[PBE+D3(BJ)] InS (space group P-6m2), +3% biaxial strain in the (0001) plane, other dimensions held: mean distance to the nearest neighbour = 2.560 Å, shortest distance from In to its first shell of neighbours = 2.560 Å, longest distance from In to its first shell of neighbours = 2.805 Å
[DFT (PBEsol)] GaTe, 2D sheet, +1.5% uniaxial strain along a shortest lattice vector: mean distance to the nearest neighbour = 2.551 Å, height between the outermost atoms = 4.968 Å, shortest distance from Ga to its first shell of neighbours = 2.438 Å, longest distance from Ga to its first shell of neighbours = 2.674 Å, transverse strain in the plane = -0.351 %
[DFT (PBEsol)] NbOS, 2D sheet, +1.2% biaxial strain in its plane: mean distance to the nearest neighbour = 2.216 Å, height between the outermost atoms = 2.683 Å, shortest distance from Nb to its first shell of neighbours = 2.093 Å, longest distance from Nb to its first shell of neighbours = 2.093 Å
[DFT (PBEsol)] Heusler TiFe2Sn (space group Fm-3m), +1% biaxial strain in the (001) plane, other dimensions held: mean distance to the nearest neighbour = 2.601 Å, shortest distance from Sn to its first shell of neighbours = 2.601 Å, longest distance from Sn to its first shell of neighbours = 2.601 Å
[DFT (r2SCAN)] AlPO4 (space group I-4) (remark: doubtful): mean distance to the nearest neighbour = 1.559 Å
[r2SCAN+D3(BJ)] SnNbS2Se2 (space group Cm), +3.6% shear strain between [010] and [100]: mean distance to the nearest neighbour = 2.487 Å, shortest distance from Se to its first shell of neighbours = 2.528 Å, longest distance from Se to its first shell of neighbours = 2.784 Å
[PBE+D3(BJ)] ordered Al0.25Ga0.75BNP (space group P-6m2), +3% biaxial strain in the (0001) plane, other dimensions held: mean distance to the nearest neighbour = 1.889 Å, shortest distance from Ga to its first shell of neighbours = 1.905 Å, longest distance from Ga to its first shell of neighbours = 1.911 Å
[PBE+D3(BJ)] Cd3S2Se (space group C2), on the lattice of Hg3S2Se: mean distance to the nearest neighbour = 2.617 Å, mean distance from the Cd site to its 2 nearest neighbours = 2.618 Å
[PBE+D3(BJ)] ordered WSe0.25S1.75 (space group R3m), +1% biaxial strain in the (0001) plane, other dimensions held: mean distance to the nearest neighbour = 2.425 Å, shortest distance from W to its first shell of neighbours = 2.414 Å, longest distance from W to its first shell of neighbours = 2.537 Å
[DFT (PBEsol)] W2MoS4Se2, sheet, -3% biaxial strain in its plane: mean distance to the nearest neighbour = 2.405 Å, height between the outermost atoms = 3.371 Å, shortest distance from W to its first shell of neighbours = 2.373 Å, longest distance from W to its first shell of neighbours = 2.505 Å
[DFT (LDA)] CdCoSb2S2 (space group Pm), -3% biaxial strain in the (001) plane, other dimensions held: mean distance to the nearest neighbour = 2.352 Å, shortest distance from Cd to its first shell of neighbours = 2.518 Å, longest distance from Cd to its first shell of neighbours = 2.829 Å
[DFT (PBE)] ordered Cd0.25Mg0.75O (space group P3m1), +5.4% shear strain between [0001] and [11-20]: mean distance to the nearest neighbour = 2.011 Å, shortest distance from Mg to its first shell of neighbours = 1.983 Å, longest distance from Mg to its first shell of neighbours = 2.033 Å
[DFT (PBEsol)] Ga7P4As3 (space group Cm), on the lattice of In7P4As3: mean distance to the nearest neighbour = 2.556 Å, mean distance from the Ga site to its 4 nearest neighbours = 2.585 Å
[DFT (PBE)] Ba4TlCdSn2 (space group R-3m), on the lattice of Ba4HgCdSn2: mean distance to the nearest neighbour = 3.654 Å, mean distance from the Tl site to its 8 nearest neighbours = 3.693 Å
[DFT (PBEsol)] ordered Sn0.5Ge0.5 (space group P3m1), +2.4% biaxial strain in the (0001) plane, other dimensions held: mean distance to the nearest neighbour = 2.644 Å, shortest distance from Sn to its first shell of neighbours = 2.668 Å, longest distance from Sn to its first shell of neighbours = 2.831 Å
[DFT (PBEsol)] InAlAsSb (space group R3m), on the lattice of InGaAsSb: mean distance to the nearest neighbour = 2.613 Å, mean distance from the Al site to its 4 nearest neighbours = 2.598 Å